Computed values

[PBEsol] Na2MgAlF7 weberite, neutral F vacancy (next to 1 Al), 44-atom cell: computed widest gap near the Fermi level = 5.215 eV, computed gap between filled and empty levels = 0.558 eV
[WC] ilmenite-type ZnSiO3 [R-3], Mg atom occupying a Zn lattice site, 1 in 14: computed widest gap near the Fermi level = 4.115 eV, computed gap between filled and empty levels = 4.115 eV